Calculated properties

Calculations on NaLi2TlCl6 [R3] with r²SCAN yield a r2SCAN gap without the coupling of 2.77 eV.